Computed values

Crystal & Symmetry & Method & Remark & Result \\
\hline
Ca2InNb3O10 & P21/m & DFT-r2SCAN & - & net magnetization 0.0 Bohr magnetons per atom \\
Bi$_2$(SO$_3$)(SO$_4$)$_2$ & Cc & DFT-r2SCAN & - & cell volume per atom 15 Å3/atom \\
NaCaSbO$_4$ (101) & Pnma & DFT-r2SCAN & may be polar & γ$_{surf}$ 1.0 J m⁻² \\
AuVO$_4$ & C2/c & DFT-r2SCAN & - & net magnetization 0.0 Bohr magnetons per atom \\